Calculated properties

hafnium disilicide (No. 63), 0.2 at.% excess Hf; r²SCAN + transition-state theory with r²SCAN vibrations (remark: this method missed its lab check on diffusion in compounds; a lower path may exist); local Arrhenius slope −k<sub>B</sub> ∂ln D/∂(1/T) at 300 °C for net-transport, non-tracer D of whole formula units along c 2.90 eV; common logarithm of the c-axis net-transport diffusivity (not the tracer value) of whole formula units in cm²/s at 100 °C -44.5; common logarithm of the c-axis net-transport diffusivity (not the tracer value) of whole formula units in cm²/s at 300 °C -30.8; common logarithm of the c-axis net-transport diffusivity (not the tracer value) of whole formula units in cm²/s at 400 °C -27.0; pre-exponential term of the formula-unit diffusion coefficient for net transport in the c direction (not a tracer diffusivity) 5e-06 cm²/s; ΔV* of the net-transport diffusivity of whole formula units (not tracer), along c -1.61 atomic volumes